| Crystal | Space group | Case | Functional | Remark | Result |
|---|---|---|---|---|---|
| polar orthorhombic (Pca21) Hf0.5Zr0.5O2 with Fe on 6.25% of the cation sites and compensating vacancies on 1.56% of the O sites | - | fully relaxed, one Hf15Zr15Fe2O63 SQS, uniform shift-across (SA) switching path through Pbcm, O passing through the cation planes | r2SCAN+rVV10 | - | mean travel of the anions relative to the cations 0.714 Å; effective charge of an anion over its travel -2.02 e |
| gas-phase reaction InH2(CF3) → InH + CHF3 | - | - | r2SCAN-D4//PBE0-D3(BJ) | not checked against measurements | reaction enthalpy at 298 K -21.2 kJ/mol |
| Ca7Tl3N2 | Cmmm, no. 65 | r²SCAN geometry, c < a < b setting | PBEsol + Boltzmann transport with a constant relaxation time | the same calculation in r2SCAN missed its lab check on Hall coefficients for a constant mean free path; a component's sign depends on the scattering that is assumed; may not be converged; so anisotropic that a polycrystal's value can lie far from the mean | ordinary weak-field Hall coefficient at 295 K (negative if electron-like) (field along a) 1.64 ×10⁻¹⁰ m³/C; ordinary weak-field Hall coefficient at 295 K (negative if electron-like) (field along b) 2.02 ×10⁻¹⁰ m³/C; ordinary weak-field Hall coefficient at 295 K (negative if electron-like) (field along c) 13.9 ×10⁻¹⁰ m³/C; ordinary weak-field Hall coefficient at 295 K (negative if electron-like) (averaged over directions) 5.86 ×10⁻¹⁰ m³/C |
| P42/nmc tetragonal ZrO2 containing 18.8% tin on the metal sites | - | unstressed, disorder represented by a single Zr26Sn6O64 quasirandom cell | DFT-HSE06 | not checked against measurements; the tetragonal cell is distorted, and is tetragonal only on average | shortest edge of the pseudocubic cell 5.083 Å; middle edge of the pseudocubic cell 5.083 Å; longest edge of the pseudocubic cell 5.278 Å |
| ferroelectric Pca2_1 Hf0.5Zr0.5O2(001) film sandwiched between W(110) electrodes under short-circuit conditions | - | 6 cation planes thick, ordered alloy, bcc W strained to fit the film, abrupt single-domain model, polarization counted from cubic fluorite, planes counted from the interface that the polarization points away from | r2SCAN+rVV10 | not checked against measurements | mean cation Bader charge in cation plane 1 2.45 e; mean cation Bader charge in cation plane 2 2.67 e; mean cation Bader charge in cation plane 3 2.67 e; mean cation Bader charge in cation plane 4 2.67 e; mean cation Bader charge in cation plane 5 2.66 e; mean cation Bader charge in cation plane 6 2.28 e |
| amorphous mixed oxide of indium, gallium and zinc in the atomic proportions 1:1:4 | - | Zn atom (bonded to 3 O and 1 H; to 4 O without the defect; 1.75 Å from the defect) at an O vacancy holding two H (charge +2; as one H on metal and a hydroxyl; the missing O was bonded to 1 Ga and 2 Zn; nearest metals Ga at 1.8 Å, Zn at 1.9 Å, Zn at 2.9 Å, Ga at 3.3 Å and Zn at 3.4 Å) | DFT-r2SCAN | such values missed their lab check; a learned potential made the glass | quadrupole coupling C_Q of ⁶⁷Zn -15.7 MHz; field-gradient asymmetry η 0.36 |
| e + ZnH → Zn+ + H- + e (ion-pair production, gas phase) | - | - | B2GP-PLYP-D3(BJ)//ωB97X-D3(BJ) | not checked against measurements | thermochemical threshold energy at 0 K 9.59 eV |
| wurtzite GaN alloyed with Li and Si at 12.5% and 25% of the cation sites, respectively | - | zero pressure, one Ga30Si12Li6N48 SQS, single-domain state | r2SCAN+rVV10 | not checked against measurements | piezoelectric constant e33 0.78 C/m²; piezoelectric constant e31 -0.37 C/m²; piezoelectric constant e15 -0.25 C/m²; piezoelectric constant e31,f of a clamped film -0.56 C/m² |
| Cl-transfer step from adsorbed SiH2Cl to the Ir(111) surface, SiH2Cl* → SiH2* + Cl* | - | - | optB88-vdW//rev-vdW-DF2 | not checked against measurements | reaction energy (each species adsorbed separately) -0.14 eV |
| bare α-Al2O3(0001) | - | C atom (bonded to 2 F and C, and to Al of the surface) of intact adsorbed hexafluorobutadiene, coverage 0.73 per nm² | r2SCAN ΔSCF on r2SCAN+rVV10 geometries | its lab check passed, but had no case like this | core-level C 1s binding energy (from the vacuum level of the adsorbate-free surface, calibrated to one measured line) 293.01 eV |
| Sc(C2H5)Br2* → Sc(C2H4)Br2* + H* on Al/Sc-terminated Al3Sc(111) | - | - | harmonic transition-state theory on r2SCAN+rVV10//rev-vdW-DF2 | the same calculation in rev-vdW-DF2 missed its lab check on barriers; the barrier may be too low, as DFT didn't follow the whole path | log10 of the forward rate constant in s⁻¹ (200 °C) 5.3; log10 of the forward rate constant in s⁻¹ (300 °C) 6.7; log10 of the forward rate constant in s⁻¹ (400 °C) 7.7; log10 of the backward rate constant in s⁻¹ (300 °C, per site at unit coverages) 7.0 |
| CrB-type molybdenum monoboride | - | - | PBEsol + Boltzmann transport | the same calculation in r2SCAN missed its lab check | electron mean free path at 295 K, as ρλ over the phonon-limited resistivity (along a) 5.74 nm; electron mean free path at 295 K, as ρλ over the phonon-limited resistivity (along b) 6.40 nm; electron mean free path at 295 K, as ρλ over the phonon-limited resistivity (along c) 5.44 nm; current-weighted electron mean free path at 295 K (along a) 6.19 nm; current-weighted electron mean free path at 295 K (along b) 7.12 nm; current-weighted electron mean free path at 295 K (along c) 6.46 nm |
| RuZn3 | I4/mmm, no. 139 | - | RPBE//rev-vdW-DF2 | not checked against measurements | harmonic enthalpy of formation at 298 K -0.116 eV/atom |
| the aqueous equilibrium [Ru(C3H4N2)(H2O)5]²⁺ ⇌ [Ru(C3H4N2)(OH)(H2O)4]⁺ + H⁺ | - | ligand, in any protonation state: pyrazole | ωB97M-V/SMD//B3LYP-D4 with 12 explicit outer waters plus a DLPNO-CCSD(T) correction found without them | the same calculation in ωB97M-V/SMD missed its lab check; the method's mean absolute error on like measurements is 1.9 log units | pKa at 25 °C 8.3 |
| amorphous InGaZnO4 | - | O atom (bonded to 1 Ga and 2 Zn; 3.84 Å from the defect) at an O vacancy holding two H (charge +2; as one H on metal and a hydroxyl; the missing O was bonded to 2 In and 1 Zn; nearest metals In at 2.0 Å, In at 2.3 Å, Zn at 2.7 Å, Ga at 3.4 Å and Ga at 3.6 Å) | DFT-r2SCAN | not checked against measurements; a learned potential made the glass; the structure isn't a minimum in HSE06; without the cell's charged background, about 0.2 eV higher per unit of positive charge; with the core hole its sign may differ | initial-state O 1s binding-energy shift (relative to its element's mean in the defect-free film) 0.47 eV; initial-state O 1s binding-energy shift (relative to the same atom without the defect) 0.23 eV |
| a free-standing (001) film of 6 cation layers cut from non-polar orthorhombic (Pbcn) ZrO2 | - | indexed on a 5.0 × 5.6 × 5.2 Å cell, with 2 H2O taken up on each face per 28 Å² cell | one-shot HSE06 on r2SCAN+rVV10 orbitals and geometries | the same calculation in r2SCAN+rVV10 missed its lab check; the Pbcn crystal isn't quite a minimum; it may have no barrier to the lower form; rough, as the bare film leaves this phase; only metastable | energy change from the bare film (per H2O taken up, negative if favorable) -1.454 eV |
| Cu | Fm-3m | In-Rh pair (In on Cu's site and Rh on Cu's site), 108-site supercell, 2.63 Å apart, on lattice sites 2.53 Å apart, sharing 4 host neighbours | DFT-r2SCAN | - | shortest Rh-Cu distance 2.52 Å; displacement of Rh off the lattice site 0.07 Å |
| pair of neutral Ta and Ir atoms in vacuum | - | lowest-energy spin-unrestricted solution found | scalar-relativistic r2SCAN | - | expectation value of S² (1.6 Å apart) 0.79; expectation value of S² (1.8 Å apart) 2.02; expectation value of S² (2 Å apart) 2.02 |
| silicon–nitrogen bond rupture by H2O in a cluster model of polysilazane or hydrogen-rich nitride, SiH2(NH2)-NHSiH3, with assistance from H3PO4(aq) | - | 3 added explicit waters, c(etchant) = 1 mol/L, associative path instead of the lowest path located | PBE0-D3(BJ)/SMD//B3LYP-D4 | this method missed its lab check; rough, as a constrained structure stands in for a saddle; ωB97M-V's Si-N barriers are far below those from measured etch rates | Gibbs energy barrier at 25 °C (largest rise from the reactants or any minimum reached first) 27.7 kJ/mol |
| interstitial O atom beneath the tetragonal MoSi2(112) surface with Si termination | - | most stable subsurface site within 2.15 Å of the surface, 1.2 O per nm² | rev-vdW-DF2 | - | largest displacement of a host atom 1.18 Å; strain energy of the host lattice 1.99 eV |
| monoclinic hafnium dioxide | - | Ru_i center, lowest-energy state along the hop path | DFT-r2SCAN | not checked against measurements | relaxation volume (charge +1, Fermi level at the valence band top) 9.7 Å³; relaxation volume (charge +1, Fermi level at the conduction band bottom) 10.5 Å³ |
| aqueous ligand substitution [VO(O2)2(H2O)]⁻ + H2O2 → [VO(H2O2)(O2)2]⁻ + H2O | - | ligand, in any protonation state: peroxide | LC-ωPBE-D3(BJ)/SMD//B3LYP-D4 with no outer waters | not checked against measurements, and ωB97M-V/SMD's mean absolute error on binding constants is 8.1 log units | log10 of the equilibrium constant at 25 °C -4.3 |
| Ni adatom on Ni/Si-terminated fluorite NiSi2(110) | - | bulk-truncated surface | DFT-PBEsol | the same calculation in r2SCAN missed its lab check on pure metals' adatoms; which defect holds an off-stoichiometry is unsure; this ideal face wouldn't be stable in equilibrium | activation energy of diffusion, formation plus migration (along [-110], stoichiometric crystal at 300 °C) 2.40 eV |
| amorphous mixed oxide of indium, gallium and zinc in the atomic proportions 3:1:1 | - | In atom (bonded to 5 O; 2.97 Å from the defect) at interstitial H (charge -1; as a hydroxyl; nearest metals In at 2.7 Å, In at 2.8 Å, In at 2.9 Å, In at 3.0 Å and Zn at 3.1 Å) | DFT-r2SCAN | not checked against measurements; a learned potential made the glass; metals trap two of the electrons, and in HSE06 such forms are almost never as stable as charge +1; includes a lasting rearrangement of the glass; without the cell's charged background, about 0.2 eV higher per unit of positive charge; with the core hole its sign may differ | initial-state In 1s binding-energy shift (relative to its element's mean in the defect-free film) 0.17 eV; initial-state In 1s binding-energy shift (relative to the same atom without the defect) 0.39 eV |
| InP(110) (clean surface) | - | O atom (in ClMoO2; bonded to Mo, and to In of the surface; one of 2 alike) of the adsorbed product of the step MoO2Cl2 → MoO2Cl* + Cl*, coverage 0.68 × 10¹⁴ cm⁻² | r2SCAN on r2SCAN+rVV10 geometries | the product may have lower forms; less sure, as electrons probably drifted into a level that the hole pulls down | Bader charge of O (with the core hole, counting its charge) -0.64 e; adsorbate's gain of Bader electrons with the core hole (which overstates the charge transfer) 0.58 |
| H2_ad → 2 H_ad on Rh(111) with a preadsorbed O layer of 9.9 atoms nm⁻² | - | surface cell area 1.01 nm² | optB88-vdW//rev-vdW-DF2 | not checked against measurements; the search may have missed a lower arrangement of the layer | reaction energy (each species adsorbed separately) 0.15 eV |
| transition state of the gas-phase ligand exchange Ru(Me-amd)2(CO)2 + SiH2Cl2 → Ru(Me-amd)Cl(CO)2 + SiH2ClN(C(CH3)(NCH3))(CH3) | - | singlet path; Me-amd: N,N'-dimethylacetamidinate | ωB97X-D3(BJ) | - | Si-N distance (forming bond) 1.81 Å; Si-N Mayer bond order (forming bond) 0.79 |
| one tungsten atom on an unsupported, defect-free monolayer of 1H-MoSe2 | - | - | rev-vdW-DF2 on r2SCAN+rVV10 geometries | the same calculation in r2SCAN+rVV10 missed its lab check; a lower state that displaces an atom of the sheet isn't counted | binding energy (at its deepest site, against the free atom, positive if bound) 3.50 eV |
| gaseous Sn(allyl)2⁺ | - | doublet, rearranged, cation of: bis(allyl)tin | ωB97X-D3(BJ) | - | shortest Sn-C distance 2.314 Å |
| W(110) (clean surface) | - | reaction AlCl3 → AlCl2* + Cl* at a full inhibitor layer of (dimethylamino)trimethylsilane (bound by SiMe3(NMe2) → SiC5H14N* + ½ H2; 2.0 per nm²), less one molecule per cell,, 1.48 nm² supercell | r2SCAN+rVV10 | - | Bader charge of the reacting Al atom at the transition state 1.76 e; Bader charge of the reacting Cl atom at the transition state -0.71 e |
| gas-phase dissociative ionization e⁻ + GaMe3(NCMe) → GaMe2(NCMe) + CH3⁺ + 2 e⁻ | - | NCMe: acetonitrile | B2GP-PLYP-D3(BJ)//ωB97X-D3(BJ) | not checked against measurements | thermochemical threshold energy at 0 K 13.05 eV |
| reaction IrO(OH)2(g) + e⁻ → IrO(OH)⁺(g) + OH(g) + 2e⁻ | - | - | r2SCAN-D4//ωB97X-D3(BJ) | not checked against measurements | thermochemical threshold energy at 0 K 12.90 eV |